Computed values

[PBE0-D3(BJ)/SMD//B3LYP-D4] H₃O⁺-promoted hydrolysis of the Si–O bond of the SiGe oxide model cluster SiF₃-OGe(OH)₃ in water, 3 added explicit waters, c(etchant) = 1 mol/L, along the associative path (remark: this method missed its lab check; probably too high, as the hydronium must stay beside the bond): G_rel of the reactant complex (RC) at 25 °C, with the infinitely separated reactants set to zero = 32.0 kJ/mol, activation free energy from the separated reactants to the first transition state (Si–O bond formation) at 25 °C = 51.5 kJ/mol, free energy of intermediate 1 (adduct) at 25 °C with respect to the separated reactants = 39.1 kJ/mol, ΔG(separated reactants → TS2) at 25 °C (H transfer) = 49.6 kJ/mol, Gibbs free energy of the second intermediate (adduct) relative to the separated reactants at 25 °C = 49.9 kJ/mol, Gibbs energy ΔG at 25 °C of the third intermediate (an adduct) referenced to infinitely separated reactants = 47.2 kJ/mol
[r2SCAN+rVV10//rev-vdW-DF2] CNC adsorbed on the Co (0001) facet (remark: the same calculation in rev-vdW-DF2 missed its lab check): formation energy (gas-phase references: CH₄, NH₃, H₂) = 5.37 eV
[scalar-relativistic LDA] pair of neutral Be atoms in vacuum, lowest potential curve found, separated-atom asymptote set to zero (remark: not checked against measurements): potential energy of interaction with the atoms 0.6 Å apart = 41.36 eV, potential energy of interaction with the atoms 0.7 Å apart = 28.02 eV, potential energy of interaction with the atoms 0.8 Å apart = 20.24 eV, potential energy of interaction with the atoms 0.9 Å apart = 15.09 eV, potential energy of interaction with the atoms 1 Å apart = 11.22 eV, potential energy of interaction with the atoms 1.1 Å apart = 8.174 eV
[PBE0-D3(BJ)/SMD//B3LYP-D4 with no outer waters] the aqueous equilibrium [Cr(H2O)6]³⁺ + NO3⁻ ⇌ [Cr(NO3)(H2O)5]²⁺ + H2O, ligand, in any protonation state: nitrate (remark: the same calculation in ωB97M-V/SMD missed its lab check; the method's mean absolute error on like measurements is 8.8 log units): log10 of the association constant at 25 °C = 3.9
[transition-state theory on ωB97M-V//r2SCAN+rVV10] Si₀.₅Ge₀.₅(100)-2×1 surface with one hydrogen atom bonded to each end of every dimer, reaction Ge-H* + SiH2Cl2 → Ge-Cl* + SiH3Cl, supercell area 1.22 nm², p_gas = 10 Pa (remark: r2SCAN+rVV10 missed its lab check on sticking probabilities; one random arrangement of the alloy): Arrhenius activation energy for reaction from the adsorbed state (250 °C) = 1.52 eV, log10 k_fwd (k_fwd in s⁻¹, adsorbed reactant) at 250 °C = -2.4, log10 of the backward rate constant (s⁻¹) at 250 °C = -0.3, log10 of the reactive sticking probability at 250 °C = -15.5
[DFT (LDA)] polar orthorhombic (Pca21) ZrO2 with Al on 6.25% of the cation sites and compensating vacancies on 1.56% of the O sites, (001) film at +2% biaxial strain, one quasi-random Zr30Al2O63 cell (remark: not checked against measurements; the polar phase is strongly distorted): calculated E_gap (counting any defect levels) = 3.50 eV
[LC-ωPBE-D3(BJ)/SMD//B3LYP-D4 with no outer waters] aqueous conversion of [HfCl(H2O)7]³⁺ (dodecahedral, singlet) to [HfCl(H2O)8]³⁺ (capped square antiprismatic, singlet), stoichiometry completed with H₂O(l) (remark: not checked against measurements): ΔG°(25 °C) = 33.2 kJ/mol
[HSE06 on r2SCAN geometries] amorphous Ga-Zn oxide (Ga:Zn = 2:1), Ga atom (bonded to 4 O at 1.83 to 1.89 Å), defect-free, quenched sample 2 (remark: such values missed their lab check; a learned potential made the glass): ⁷¹Ga quadrupole coupling C_Q (eQV_zz/h) = -14.4 MHz
[DFT-HSE06] V_O in TiN(001)/m-ZrO₂(010)/TiN(001) with 5.5×10¹⁴ cm⁻² extra O, interface #2, 9.7 Å from the electrode's outermost atomic layer, in the monoclinic phase of ZrO₂, CN = 4 (Zr), 9.2×10¹³/cm² (remark: one site in one model; not checked against measurements): E_f at the electrode's E_F (O₂ molecule reference) = 6.22 eV, scavenging reaction energy, this site's O to an inner N site of the electrode with the N pushed interface-ward or into the interface, negative if favorable = 5.30 eV, ΔE_scav for O from this site into a N vacancy already present in the electrode (< 0 favourable) = 1.77 eV, energy to move O from this site to the nearer interface (negative if favorable) = 4.62 eV
[DFT-HSE06] F on O's site in amorphous In-Ga-Zn oxide (In:Ga:Zn = 5:1:3), at an O site originally bonded to Zn at 1.90 Å, Zn at 2.10 Å, In at 2.11 Å, In at 2.15 Å (remark: a learned potential made the glass; not checked against measurements; one site in one model): energy change on filling the oxygen vacancy from ½F₂ (charge 0 before and +1 after, Fermi level at the conduction band edge, negative if favourable) = -4.36 eV, energy change on filling the oxygen vacancy from ½F₂ (charge +2 before and +1 after, Fermi level at the conduction band edge, negative if favourable) = -4.45 eV
[RPBE] RhSi [Pnma], Cu_{Si} (remark: not checked against measurements): E_f − E_f,min for Cu sites, Rh-rich limit bounded by zero native defect formation energy = 0.00 eV, E_f − E_f,min for Cu sites, Si-rich limit bounded by zero native defect formation energy = 3.35 eV, E_f − E_f,min for Cu sites at mid-range chemical potentials = 0.52 eV
[DFT-HSE06] 2H-WS₂, Coᵢ, μ_i = μ_i(pure element) for every species (remark: a lower state may be missing; a hybrid suits this metal reservoir poorly; not checked against measurements): defect formation energy E^f for a mid-gap Fermi level = 1.28 eV, most stable charge state with the Fermi level at midgap = 1 e, defect formation energy at the valence band maximum (q = +1) = 0.48 eV, defect formation energy at the valence band maximum (q = 0) = 1.56 eV, defect formation energy at the valence band maximum (q = -1) = 2.97 eV
[rev-vdW-DF2 on r2SCAN+rVV10 geometries] reduced-density amorphous SiO₂, one Xe atom (remark: not checked against measurements; the glass is a bond-switching model): dissolution energy at the most favourable site (referenced to the free gas, negative for binding, 5-cell median) = -0.33 eV
[rev-vdW-DF2] loss of one hydrogen atom from CH₃* to give CH₂* + H* on Ru(0001) precovered with CH₃ at 6.9 per nm², simulation cell of 1.02 nm² in the surface plane (remark: this method missed its lab check on clean surfaces' barriers): activation energy from the adsorbed reactant = 0.65 eV, reverse barrier height, E_b,rev, from products at infinite separation on the surface = 0.39 eV, difference in gas-referenced transition-state energy between the covered and clean surfaces (covered − clean) = 0.67 eV
[harmonic transition-state theory on r2SCAN+rVV10//rev-vdW-DF2] splitting of Al(CH₃)₂Cl* into Al(CH₃)Cl* and CH₃* on the RuAl(100) surface with aluminum as the outermost layer (remark: the same calculation in rev-vdW-DF2 missed its lab check on barriers): base-10 logarithm of the forward reaction rate constant in s⁻¹ at 200 °C = 0.5, base-10 logarithm of the forward reaction rate constant in s⁻¹ at 300 °C = 2.7, base-10 logarithm of the forward reaction rate constant in s⁻¹ at 400 °C = 4.3, log10 of the reverse rate constant in s⁻¹ at 300 °C, per site at unit coverages = 6.8, reactive sticking coefficient at 300 °C (log10) = -0.1
[optB88-vdW//r2SCAN+rVV10] amorphous HfO₂ with 6.7×10¹⁴ OH/cm², reaction O-H* + HfCp(NMe2)3 → O-Hf(C5H5)(NMe2)2* + HNMe2 (HfCp(NMe2)3 = (cyclopentadienyl)tris(dimethylamido)hafnium) at a full inhibitor layer of ethanethiol (bound by EtSH + OH* → C2H5S* + H2O; 3.3 per nm²), lateral cell area: 1.19 nm² (remark: not checked against measurements; a surface atom is drawn up, over an unknown barrier; an unconfirmed saddle; one patch of a glass that a learned potential made): energy of the transition state with respect to the separated reactants = -0.23 eV, activation barrier from the adsorbed state = 0.91 eV, inhibitor-induced shift in transition-state energy (inhibited minus uninhibited surface, each at its best site) = 1.51 eV